| formula | symmetry | functional | remark | heat of formation [eV/atom] |
|---|---|---|---|---|
| trigonal In$_2$PSb | P3m1, trigonal | RPBE | doubtful: it includes the strain energy of another functional's geometry | -0.1 |